DFT-r2SCAN gives Ru(TeO3)2 (P21/c) (at 600 K) a median speed of heat-carrying phonons along the lowest-κ direction of 1.3 km/s and a median τ of heat-carrying phonons along the direction of lowest κ of 8.5 ps.
When MnS2 (Pa-3) is measured, the electronic permittivity is 6.139 (hauerite, pyrite type, infrared spectrum) and the refractive index is 2.69 (hauerite, single crystal, at 671 nm, lithium light). r2SCAN and PBEsol+U gives hauerite (manganese disulfide) an ε_inf of 8.11, an ionic permittivity of 5.48, a refr. index of 2.85, a birefringence Δn of 0.000, a normal-incidence reflectivity from ε∞ of 0.231 and an αe of 9.33 Å³ per formula unit.
r2SCAN+rVV10 predicts that monoclinic Rb2PbThSe4 (P2/m) has a frequency of the highest phonon mode of 198 1/cm, a highest zone-centre LO frequency of 198 1/cm, an average phonon wavenumber of 99 1/cm, a Debye temp. (from avg. phonon frequency) of 190 K, a largest gap in the phonon spectrum of 0 1/cm and a ZPE of 18.4 meV per atom.
r2SCAN+rVV10 and r2SCAN predicts that orthorhombic BaSr2Te3 (Immm) has a position of the strongest infrared absorption band of 116 1/cm, a maximum IR mode intensity of 294 km/mol, a ΣI_IR of 913 km/mol and a max. polar LO freq. of 160 1/cm.